Simulation summary

- 4H-SiC, Si-site P adjacent to Si-site B (PSi–BSi), 4H polytype, charge 0, Cs symmetry, local vibrational mode: the 3rd highest of 3 found about its light atoms, in a phonon gap: DFT (r2SCAN) (remark: the defect has a further local mode, which wasn't calculated) higher of the kinetic energy distribution (KED) fractions for the 2 carbon atoms 1.76 Å from the defect's boron 0.37, kinetic energy fraction of the mode localized on the smaller contributor of the 2 C neighbors at 1.76 Å from the defect B 0.24, kinetic energy distribution (KED) fraction for the B atom in the defect 0.18
- wurtzite GaN (P63mc), Mg on Ga's site next to interstitial F, charge 0, Cs symmetry, local vibrational mode: the 4th highest of 6, shared by the defect's F and Mg, in a phonon gap: DFT (r2SCAN) kinetic energy distribution (KED) fraction for the Mg atom in the defect 0.41, squared amplitude of the normalised mass-weighted eigenvector on one N atom at a distance of 1.50 Å from the defect F 0.30, kinetic energy distribution (KED) fraction for the F atom in the defect 0.13, squared amplitude of the normalised mass-weighted eigenvector on one N atom at a distance of 2.02 Å from the defect Mg 0.04, polar angle θ of the displacement relative to c (defect Mg) 8 °
- zinc-blende CdTe (F-43m), vacancy of Cd next to interstitial H, charge -1, C3v symmetry, local vibrational mode: the highest of 2, mainly a stretch of Te-H: DFT (r2SCAN) kinetic energy distribution (KED) fraction for the H atom in the defect 0.99, angular deviation from ⟨111⟩ of the motion of the hydrogen atom in the defect 0 °
- zincblende AlAs (No. 216), As-site O adjacent to As-site O (OAs–OAs), charge +2, C2v symmetry, local vibrational mode: the highest of 10 found about its light atoms, shared by the defect's O and O: DFT (r2SCAN) (remark: further local modes may be missing) 4th largest fractional contribution to the kinetic energy of the mode among the 4 aluminum atoms 1.94 Å from the defect's oxygen atom 0.02, angle of the mode eigenvector to a ⟨111⟩ axis at one of the defect's two oxygen atoms 10 °
- alpha-quartz SiO2 (P3221), Al on Si's site next to Sn on Si's site, charge 0, C1 symmetry, local vibrational mode: the only one, mostly of atoms other than the defect's Al, in a phonon gap: DFT (r2SCAN) squared amplitude of the normalised mass-weighted eigenvector on one O atom at a distance of 1.74 Å from the defect Al 0.64, kinetic energy fraction of the mode localized on a Si atom near the defect 0.19, kinetic energy distribution (KED) fraction for the Al atom in the defect 0.07
- diamond-cubic Ge (Fd-3m), Ga on Ge's site next to interstitial H, at the measured lattice, charge 0, Cs but nearly C3v symmetry, local vibrational mode: the highest of 3, mainly a stretch of Ge-H: DFT (r2SCAN) kinetic energy distribution (KED) fraction for the H atom in the defect 0.99, angular deviation from ⟨111⟩ of the motion of the hydrogen atom in the defect 0 °
- ordered Hf$_{0.5}$Zr$_{0.5}$O$_{2}$ (No. 7), O-site N adjacent to Hf-site La (NO–LaHf), polar orthorhombic phase, Hf and Zr in alternate (001) planes, charge +2, at a 4-fold site of O, C1 symmetry, local vibrational mode: the highest of 2: DFT (r2SCAN) kinetic energy distribution (KED) fraction for the N atom in the defect 0.55, squared amplitude of the normalised mass-weighted eigenvector on one O atom at a distance of 1.44 Å from the defect N 0.26, squared amplitude of the normalised mass-weighted eigenvector on one O atom at a distance of 1.45 Å from the defect N 0.18
- tetragonal SnO, H interstitial adjacent to O-site F (H$_\text{i}$–F$_\text{O}$), charge +2, C1 symmetry, local vibrational mode: the 3rd highest of 3, a bend or wag of H across its bond to O: DFT (r2SCAN) kinetic energy distribution (KED) fraction for the H atom in the defect 0.95, squared amplitude of the normalised mass-weighted eigenvector on one O atom at a distance of 0.98 Å from the defect H 0.04, polar angle θ of the displacement relative to c (defect H) 49 °
- zinc-blende InP (F-43m), Cd on In's site next to Si on In's site, charge 0, Cs symmetry, local vibrational mode: the 2nd highest of 8 found about its light atoms: DFT (r2SCAN) (remark: further local modes may be missing) kinetic energy distribution (KED) fraction for the Si atom in the defect 0.58, mode KE fraction on one P (2.31 Å from defect Si) 0.22, higher of the kinetic energy distribution (KED) fractions for the 2 phosphorus atoms 2.32 Å from the defect's silicon 0.09, kinetic energy fraction of the mode localized on the smaller contributor of the 2 P neighbors at 2.32 Å from the defect Si 0.07, angular deviation from ⟨100⟩ of the motion of the silicon atom in the defect 26 °
- wurtzite AlN, Al-site Si adjacent to Al-site B (SiAl–BAl), charge 0, C1 symmetry, local vibrational mode: the 3rd highest of 3, mostly of atoms other than the defect's B and Si, in a phonon gap: DFT (r2SCAN) squared amplitude of the normalised mass-weighted eigenvector on one N atom at a distance of 1.79 Å from the defect Si 0.02
- hexagonal La$_{2}$O$_{3}$ (No. 164), La-site Si adjacent to La-site Hf (SiLa–HfLa), charge +2, at a 4-fold site of O, C1 but nearly Cs symmetry, local vibrational mode: the highest of 4 found about its light atoms, mainly a stretch of O-Si: DFT (r2SCAN) kinetic energy distribution (KED) fraction for the Si atom in the defect 0.47, squared amplitude of the normalised mass-weighted eigenvector on one O atom at a distance of 1.64 Å from the defect Si 0.45, proportion of the vibrational mode's kinetic energy carried by an O neighbour 1.66 Å away from the Si of the defect (greater share of 2 such neighbours) 0.03, kinetic energy distribution (KED) fraction for the more weakly contributing of 2 O atoms located 1.66 Å from the defect Si 0.03, polar angle θ of the displacement relative to c (defect Si) 65 °
- 2H-WSe$_{2}$ (No. 194), W-site Nb adjacent to Se-site N (NbW–NSe), 2H polytype, at the measured lattice, charge -1, Cs symmetry, local vibrational mode: the highest of 3: DFT (r2SCAN) kinetic energy distribution (KED) fraction for the N atom in the defect 0.95, mode KE fraction on one W (1.99 Å from defect N) 0.02, polar angle θ of the displacement relative to c (defect N) 31 °
- zincblende GaAs, As vacancy adjacent to As-site N (VAs–NAs), charge +3, Cs symmetry, local vibrational mode: the 2nd highest of 3: DFT (r2SCAN) kinetic energy distribution (KED) fraction for the N atom in the defect 0.94, angular deviation from ⟨110⟩ of the motion of the nitrogen atom in the defect 0 °
- m-HfO$_{2}$, O-site N adjacent to Hf-site Ca (NO–CaHf), charge +3, at a 3-fold site of O, C1 symmetry, local vibrational mode: the highest of 2: DFT (r2SCAN) (remark: the structure may be metastable in r2SCAN) kinetic energy distribution (KED) fraction for the N atom in the defect 0.67, squared amplitude of the normalised mass-weighted eigenvector on one O atom at a distance of 1.39 Å from the defect N 0.17, squared amplitude of the normalised mass-weighted eigenvector on one O atom at a distance of 1.42 Å from the defect N 0.11, squared amplitude of the normalised mass-weighted eigenvector on one O atom at a distance of 1.46 Å from the defect N 0.04
- tetragonal SrTiO$_{3}$, H interstitial adjacent to the Sr vacancy (H$_\text{i}$–V$_\text{Sr}$), charge -1, Cs symmetry, local vibrational mode: the 2nd highest of 2, a bend or wag of H across its bond to O: DFT (r2SCAN) (remark: the perfect host has unstable modes in r2SCAN) kinetic energy distribution (KED) fraction for the H atom in the defect 0.78, squared amplitude of the normalised mass-weighted eigenvector on one O atom at a distance of 0.97 Å from the defect H 0.08, polar angle θ of the displacement relative to c (defect H) 90 °
- alpha-Al$_{2}$O$_{3}$ (No. 167), O-site N adjacent to O-site C (NO–CO), charge +2, C1 symmetry, local vibrational mode: the highest of 2, shared by the defect's C and N: DFT (r2SCAN) kinetic energy distribution (KED) fraction for the C atom in the defect 0.55, kinetic energy distribution (KED) fraction for the N atom in the defect 0.41, polar angle θ of the displacement relative to c (defect C) 35 °
- beta-Ga2O3 (C2/m), Li on Ga's site next to N on O's site, charge +1, at a 3-fold site of O and a 4-fold site of Ga, C1 symmetry, local vibrational mode: the only one, mainly a stretch of O-N: DFT (r2SCAN) kinetic energy distribution (KED) fraction for the N atom in the defect 0.56, squared amplitude of the normalised mass-weighted eigenvector on one O atom at a distance of 1.28 Å from the defect N 0.44
- alpha-quartz GeO2 (P3121), interstitial H next to interstitial H, charge 0, C2 symmetry, local vibrational mode: the 5th highest of 5, a hindered rotation of H2, far from harmonic, in a phonon gap: DFT (r2SCAN) mode kinetic energy fraction on one of the two defect H atoms 0.36, modal KE fraction on the other defect H 0.30, kinetic energy fraction of the mode localized on an O atom near the defect 0.07, angle between the c axis and the displacement of one of the two H atoms in the defect 33 °
- tungstenite (WS$_{2}$) (No. 194), S-site C adjacent to S-site C (CS–CS), 2H polytype, at the measured lattice, charge -2, D3h symmetry, local vibrational mode: the highest of 5, shared by the defect's C and C, 2-fold degenerate: DFT (r2SCAN) mode kinetic energy fraction on one of the two defect C atoms 0.52, modal KE fraction on the other defect C 0.43
- cubic Y$_{2}$O$_{3}$, Y-site Si adjacent to O-site F (SiY–FO), charge 0, C1 symmetry, local vibrational mode: the highest of 3: DFT (r2SCAN) kinetic energy distribution (KED) fraction for the Si atom in the defect 0.38, proportion of the vibrational mode's kinetic energy carried by an O neighbour 1.70 Å away from the Si of the defect (greater share of 2 such neighbours) 0.31, kinetic energy distribution (KED) fraction for the more weakly contributing of 2 O atoms located 1.70 Å from the defect Si 0.12, squared amplitude of the normalised mass-weighted eigenvector on one O atom at a distance of 1.71 Å from the defect Si 0.12, angular deviation from ⟨111⟩ of the motion of the silicon atom in the defect 11 °
- hafnon (HfSiO$_{4}$), Si-on-Hf antisite defect adjacent to Si-site P (SiHf–PSi), charge -1, C1 symmetry, local vibrational mode: the only one, mainly a stretch of O-P: DFT (r2SCAN) (remark: may lie within the host's longitudinal optical band) squared amplitude of the normalised mass-weighted eigenvector on one O atom at a distance of 1.50 Å from the defect P 0.41, kinetic energy distribution (KED) fraction for the P atom in the defect 0.36, squared amplitude of the normalised mass-weighted eigenvector on one O atom at a distance of 1.55 Å from the defect P 0.04, squared amplitude of the normalised mass-weighted eigenvector on one O atom at a distance of 1.56 Å from the defect P 0.04, polar angle θ of the displacement relative to c (defect P) 27 °
- MgO (Fm-3m), Li on Mg's site next to N on O's site, charge +3, Cs symmetry, local vibrational mode: the 2nd highest of 3, an asymmetric O-N-O stretch: DFT (r2SCAN) kinetic energy distribution (KED) fraction for the N atom in the defect 0.53, proportion of the vibrational mode's kinetic energy carried by an O neighbour 1.38 Å away from the N of the defect (greater share of 2 such neighbours) 0.17, kinetic energy distribution (KED) fraction for the more weakly contributing of 2 O atoms located 1.38 Å from the defect N 0.17, kinetic energy distribution (KED) fraction for the Li atom in the defect 0.02, angular deviation from ⟨110⟩ of the motion of the nitrogen atom in the defect 0 °
- rutile SnO$_{2}$, O-site N adjacent to O-site N (NO–NO), charge -1, Cs but nearly C2h symmetry, local vibrational mode: the 2nd highest of 2, mainly a stretch of Sn-N: DFT (r2SCAN) (remark: may lie within the host's longitudinal optical band) mode kinetic energy fraction on the defect N with the longer nearest-neighbor N–Sn distance 0.67, kinetic energy fraction of the mode localized on an O atom near the defect 0.14, polar angle of the atomic motion, measured from c, for the defect N with the larger minimum N–Sn separation 90 °
- zincblende GaP (No. 216), Ga vacancy adjacent to P-site N (VGa–NP), charge -1, C3v symmetry, local vibrational mode: the highest of 2, 2-fold degenerate: DFT (r2SCAN) (remark: the cell may be too small) kinetic energy distribution (KED) fraction for the N atom in the defect 0.92, squared amplitude of the normalized mass-weighted eigenvector on a Ga atom 1.93 Å from the defect N, largest of 3 such values 0.03, squared amplitude of the normalized mass-weighted eigenvector on a Ga atom 1.93 Å from the defect N, 2nd largest of 3 such values 0.03, fraction of the mode's kinetic energy on a Ga atom 1.93 Å from the defect's N atom (3rd largest fraction among 3 such atoms) 0.03